Formula & Symmetry & System & Method & Remark & Formation energy [eV] \\
\hline
trigonal TiSnPt$_{2}$Se$_{8}$ & P3m1, no. 156 & neutral Ti on the Pt site (Ti$_{Pt}$) (site 1 of 2), 36-atom cell, from the pure elements & PET-OMat-S (machine-learned potential) & doubtful: it includes the strain energy of another functional's geometry & -1.32 \\
monoclinic Sc$_{4}$CoSb & C2/c, no. 15 & neutral Sc on the Sb site (Sc$_{Sb}$), 24-atom cell, from the pure elements & HSE & doubtful: it includes the strain energy of another functional's geometry & 3.43 \\
orthorhombic Cs$_{4}$Au$_{2}$AsBi & Amm2, no. 38 & neutral vacancy on the As sublattice (V$_{As}$), 32-atom cell, from the pure elements & r²SCAN & - & 2.68 \\
cubic MgTiNi$_{4}$ & F$\bar{4}$3m, no. 216 & neutral Ni on the Ti site (Ni$_{Ti}$), 24-atom cell, from the pure elements & DFT-LDA & doubtful: it includes the strain energy of another functional's geometry & 2.21 \\
rhombohedral Y$_{8}$SbTe$_{4}$Se$_{3}$ & R$\bar{3}$m, no. 166 & neutral C interstitial (C$_{i}$), 32-atom cell, from the pure elements & HSE & doubtful: it includes the strain energy of another functional's geometry & 1.84 \\
monoclinic Pd$_{2}$Cu$_{3}$ & C2/m, no. 12 & neutral vacancy on the Cu sublattice (V$_{Cu}$) (site 2 of 2), 30-atom cell, Cu-rich & r²SCAN & - & 1.24 \\
YScSe2 & P-3m1 & neutral Sc-on-Y antisite, 36-atom cell, from the pure elements & HSE & doubtful: it includes the strain energy of another functional's geometry & 0.49 \\
rhombohedral InAl$_{2}$BAs$_{4}$ & R3m, no. 160 & neutral vacancy on the B sublattice (V$_{B}$), 32-atom cell, from the pure elements & r²SCAN & - & -0.46 \\
TaWMo6 & P4/mmm & neutral Mo vacancy (site 1 of 3), 32-atom cell, from the pure elements & r²SCAN+SOC & doubtful: it includes the strain energy of another functional's geometry & 4.10 \\
orthorhombic MgPt$_{3}$ & Cmmm, no. 65 & neutral Mg on the Pt site (Mg$_{Pt}$) (next to 4 Mg and 8 Pt), 32-atom cell, Pt-rich & MACE-MPA-0 (machine-learned potential) & - & 1.72 \\
SrPd2SnAs & P4/nmm & neutral Sn vacancy, 30-atom cell, from the pure elements & DFT-LDA & doubtful: it includes the strain energy of another functional's geometry & 2.71 \\
tetragonal FeAlGe & I4mm, no. 107 & neutral Ge on the Fe site (Ge$_{Fe}$), 27-atom cell, from the pure elements & r²SCAN & - & 3.54 \\
tetragonal B2 Mn2 Y1 & I4/mmm & neutral Mn vacancy defect, 25-atom supercell, referenced to the pure elements & MACE-MPA-0 (machine-learned potential) & - & 2.42 \\
tetragonal Zr$_{2}$Pt$_{3}$NiSi$_{4}$ & P$\bar{4}$m2, no. 115 & neutral vacancy on the Ni sublattice (V$_{Ni}$), 40-atom cell, from the pure elements & r²SCAN+rVV10 & - & 1.60 \\
monoclinic MnTe$_{2}$S$_{6}$ & C2/m, no. 12 & neutral Te interstitial (Te$_{i}$), 27-atom cell, from the pure elements & r²SCAN+rVV10 & - & 1.46 \\
tetragonal Ca$_{2}$AgIn$_{8}$ & P4/mmm, no. 123 & neutral vacancy on the In sublattice (V$_{In}$) (site 2 of 3), 33-atom cell, from the pure elements & SevenNet-0 (machine-learned potential) & - & 0.58 \\